Calculated properties

TaV6 [I4/mmm] was studied in PET-MAD-S 1.6 (machine-learned potential), where its shear modulus (Hill average) equals 27.60 GPa, its Young's modulus (Hill average) equals 77.60 GPa, its elastic constant C11 equals 205.3 GPa, its elastic constant C12 equals 107.8 GPa, its elastic constant C13 equals 100.6 GPa and its elastic constant C33 equals 206.2 GPa.

NiBiO₃ [R3m, #160] was studied in CHGNet 0.3.0 (machine-learned potential), where its shear modulus (Hill average) equals 41.41 GPa, its Young's modulus (Hill average) equals 106.0 GPa, its elastic constant C11 equals 148.3 GPa, its elastic constant C12 equals 62.17 GPa, its elastic constant C13 equals 45.66 GPa and its elastic constant C33 equals 125.4 GPa.